crystal; case; functional; remark; result
gas-phase ligand exchange between B(CH3)3 and SiH2Cl2 to form BCl(CH3)2 and SiH2ClCH3; -; CCSD(T)//ωB97X-D3(BJ); not checked against measurements; ΔH of reaction at 298 K -10.7 kJ mol⁻¹
silylation channel of the gas-phase TaI5 + SiH4 reaction leading to Ta(SiH3)I4 + HI; -; PBE0-D3(BJ)//ωB97X-D3(BJ); not checked against measurements; ΔH of reaction at 298 K 94.2 kJ mol⁻¹
protonolysis reaction NbCl5 + HN(CH3)2 → Nb(N(CH3)2)Cl4 + HCl in the gas phase; -; CCSD(T)//ωB97X-D3(BJ); the same calculation in ωB97M-V missed its lab check on transition metals' reaction enthalpies; ΔH of reaction at 298 K -15.3 kJ mol⁻¹
gas-phase reaction SiHMe(OEt)2 → SiH2Me(OEt) + MeCHO; -; ωB97M(2)//PBE0-D3(BJ); not checked against measurements; enthalpy change of the reaction at 298 K 176.2 kJ mol⁻¹
gas-phase reaction Ru(C2H5)Cp(CO)2 → Ru(C2H5)Cp(CO) + CO; -; rev-vdW-DF2//PBE0-D3(BJ); the same calculation in ωB97M-V missed its lab check; molar reaction enthalpy at 298 K 167.4 kJ mol⁻¹
the gas-phase reaction Si(CH3)3(N(CH3)2) + Si(NH2)4 → Si(CH3)3(NH2) + Si(NH2)3(N(CH3)2); "second reactant: a molecular model of an amino group; surface modeled: silicon nitride"; PBE0-D3(BJ)//ωB97X-D3(BJ); not checked against measurements; ΔH of reaction at 298 K 2.2 kJ mol⁻¹
gas-phase reaction TaCl5 + H2O2 → Ta(OOH)Cl4 + HCl; -; CCSD(T)//ωB97X-D3(BJ); the same calculation in ωB97M-V missed its lab check on transition metals' reaction enthalpies; ΔH of reaction at 298 K -26.6 kJ mol⁻¹
gas-phase reaction Al(CH3CH(CH2)CH3)2I → Al(CH3CH(CH2)CH3)2 + I; -; r²SCAN+rVV10//PBE0-D3(BJ); not checked against measurements; molar reaction enthalpy at 298 K 358.6 kJ mol⁻¹
gas-phase oxygen transfer Ir(acac)(CO)2 + N2O → IrO(acac)(CO)2 + N2; acac: acetylacetonate; PBE0-D3(BJ)//ωB97X-D3(BJ); the same calculation in ωB97M-V missed its lab check on transition metals' reaction enthalpies; ΔH of reaction at 298 K 57.0 kJ mol⁻¹
gas-phase oxidative addition RhCp(CO) + SiH2Cl2 → RhH(SiHCl2)Cp(CO); -; ωB97M-V//ωB97X-D3(BJ); this method missed its lab check on transition metals' reaction enthalpies; "ΔH of reaction at 298 K -228.1 kJ mol⁻¹; ΔrG(100 °C, 1 bar) -159.1 kJ mol⁻¹; ΔrG(200 °C, 1 bar) -139.7 kJ mol⁻¹; ΔrG(300 °C, 1 bar) -120.5 kJ mol⁻¹; ΔrG(400 °C, 1 bar) -101.3 kJ mol⁻¹"
gas-phase reaction HfCp2Me2 + H2O → HfCpMe2(OH) + CpH; -; CCSD(T)//PBE0-D3(BJ); not checked against measurements; enthalpy change of the reaction at 298 K 20.7 kJ mol⁻¹
gas-phase reaction PhEt → cyclo[C(CHCH3)CHCHCHCHCH] + H; PhEt: ethylbenzene; r²SCAN+rVV10//PBE0-D3(BJ); not checked against measurements; molar reaction enthalpy at 298 K 339.0 kJ mol⁻¹
gas-phase reaction ZrEt4 + H2O → ZrEt3(OH) + C2H6; -; PBE0-D3(BJ); not checked against measurements; "enthalpy change of the reaction at 298 K -187.4 kJ mol⁻¹; molar reaction entropy Δ_rS_m at 298 K and 1 bar -5 J/(mol K)"
the gas-phase reaction La(NHtBu)3 → La(NH2)(NHtBu)2 + Me2C=CH2; -; PBE0-D3(BJ); not checked against measurements; "enthalpy change of the reaction at 298 K 72.9 kJ mol⁻¹; molar reaction entropy Δ_rS_m at 298 K and 1 bar 205 J/(mol K)"
the gas-phase reaction Se(NEtMe)2 → SeH(NEtMe) + MeN=CHMe; -; r²SCAN-D4//PBE0-D3(BJ); not checked against measurements; enthalpy change of the reaction at 298 K 32.4 kJ mol⁻¹
gas-phase reaction Co(iPr-amd)2 → CoH(iPr-amd) + CH3CH(CH3)NC(CH3)NC(CH3)CH3; iPr-amd: N,N'-diisopropylacetamidinate; rev-vdW-DF2//PBE0-D3(BJ); not checked against measurements; molar reaction enthalpy at 298 K 226.2 kJ mol⁻¹
gas-phase ligand exchange between SiF4 and AlCl3 to form SiClF3 and AlCl2F; -; r²SCAN-D4//ωB97X-D3(BJ); not checked against measurements; ΔH of reaction at 298 K 30.7 kJ mol⁻¹
the gas-phase reaction Si(CH3)2(N(CH3)2)2 + Si(NH2)4 → Si(CH3)2(N(CH3)2)(NHSi(NH2)3) + HN(CH3)2; "second reactant: a molecular model of an amino group; surface modeled: silicon nitride"; r²SCAN-D4//ωB97X-D3(BJ); not checked against measurements; ΔH of reaction at 298 K -16.0 kJ mol⁻¹
gas-phase reaction NHCHCHNH → NHCHCHN + H; -; CCSD(T)//PBE0-D3(BJ); -; molar reaction enthalpy at 298 K 382.0 kJ mol⁻¹
gas-phase reaction CH2CHCCH → CHCHCCH + H; -; optB88-vdW//PBE0-D3(BJ); not checked against measurements; molar reaction enthalpy at 298 K 464.4 kJ mol⁻¹
the gas-phase reaction PbH2 → Pb + H2; -; ωB97M(2)//PBE0-D3(BJ); "not checked against measurements; spin-orbit coupling is treated only roughly"; enthalpy change of the reaction at 298 K -46.4 kJ mol⁻¹
gas-phase reaction CH3N(CH3)CHCHN(CH3)CH3 → CH3N(CH3)CCH + HN(CH3)2; -; r²SCAN+rVV10//PBE0-D3(BJ); not checked against measurements; molar reaction enthalpy at 298 K 172.9 kJ mol⁻¹
gas-phase reaction InMe2Et → InHMe2 + C2H4; -; ωB97M-V//PBE0-D3(BJ); not checked against measurements; "enthalpy change of the reaction at 298 K 97.1 kJ mol⁻¹; reaction Gibbs free energy at 298 K and 1 bar 59 kJ mol⁻¹; reaction Gibbs free energy at 500 K and 1 bar 31 kJ mol⁻¹; reaction Gibbs free energy at 700 K and 1 bar 3 kJ mol⁻¹"
the gas-phase reaction CH3N(CH3)CH2CHNCH3 → CH3N(CH3)CH2CHN + CH3; -; PBE0-D3(BJ); not checked against measurements; "molar reaction enthalpy at 298 K 303.0 kJ mol⁻¹; ΔrS at 298 K, 1 bar 162 J/(mol K)"
gas-phase reaction SiF(CH3)3 → SiF(CH3)2 + CH3; -; RPBE//PBE0-D3(BJ); not checked against measurements; molar reaction enthalpy at 298 K 348.1 kJ mol⁻¹
the gas-phase reaction Sb(NMe2)3 → SbH(NMe2)2 + MeN=CH2; -; ωB97M-V//PBE0-D3(BJ); not checked against measurements; "enthalpy change of the reaction at 298 K 108.6 kJ mol⁻¹; reaction Gibbs free energy at 298 K and 1 bar 56 kJ mol⁻¹; reaction Gibbs free energy at 500 K and 1 bar 19 kJ mol⁻¹; reaction Gibbs free energy at 700 K and 1 bar -18 kJ mol⁻¹"
gas-phase reaction Al(NEt2)3 + H2S → Al(NEt2)2(SH) + HNEt2; -; CCSD(T)//PBE0-D3(BJ); not checked against measurements; enthalpy change of the reaction at 298 K -31.7 kJ mol⁻¹
gas-phase oxidative addition Ir(hfac)(CO) + SiH4 → IrH(SiH3)(hfac)(CO); hfac: hexafluoroacetylacetonate; r²SCAN-D4//ωB97X-D3(BJ); the same calculation in ωB97M-V missed its lab check on transition metals' reaction enthalpies; ΔH of reaction at 298 K -259.5 kJ mol⁻¹
the gas-phase reaction Pt(acac)2 → Pt(acac) + acac; acac: acetylacetonate; ωB97M-V//PBE0-D3(BJ); not checked against measurements; molar reaction enthalpy at 298 K 451.5 kJ mol⁻¹
gas-phase reaction RuCp2 + Si(NH2)4 → Ru(NH2)Cp + Si(NH2)3(cyclo[CHCHCHCHCH]); "second reactant: a molecular model of an amino group; surface modeled: silicon nitride"; r²SCAN-D4//ωB97X-D3(BJ); not checked against measurements; ΔH of reaction at 298 K 335.2 kJ mol⁻¹
the gas-phase reaction GaH3 + H2O → GaH2(OH) + H2; -; PBE0-D3(BJ); not checked against measurements; "enthalpy change of the reaction at 298 K -48.5 kJ mol⁻¹; molar reaction entropy Δ_rS_m at 298 K and 1 bar -14 J/(mol K)"
gas-phase protolysis Cu(Me-amd) + HCl → CuCl + HMe-amd; HMe-amd: N,N'-dimethylacetamidine, Me-amd: N,N'-dimethylacetamidinate; CCSD(T)//ωB97X-D3(BJ); the same calculation in ωB97M-V missed its lab check on transition metals' reaction enthalpies; ΔH of reaction at 298 K -59.8 kJ mol⁻¹